monoclinic (P21/c) ZrO2 with Sc on 12.5% of the cation sites and compensating vacancies on 3.12% of the O sites, clamped to the polar phase's (001) plane at -2% biaxial strain, in its own lowest orientation, one quasi-random Zr28Sc4O62 cell by DFT-PBEsol (remark: not checked against measurements) => calculated E_gap (counting any defect levels) 3.54 eV
amorphous In-Ga-Zn oxide (In:Ga:Zn = 3:1:1), In atom (bonded to 6 O; 2.31 Å from the defect) at an O vacancy holding one H (charge -1; as H on metal; the missing O was bonded to 2 In and 1 Ga; nearest metals In at 2.0 Å, Ga at 2.2 Å, In at 2.3 Å, In at 3.4 Å and Ga at 3.6 Å) by HSE06 on r2SCAN geometries (remark: such values missed their lab check, which had only other elements; a learned potential made the glass; metals trap two of the electrons, and in HSE06 such forms are almost never as stable as charge +1; the sign means little, as η is near 1) => ¹¹⁵In C_Q -247 MHz